{"formula": "tetragonal ZrVMoGa4", "sg": "I-4m2, no. 119", "xc": "PET-OMat-S (machine-learned potential)", "formation energy [eV per atom]": -0.3}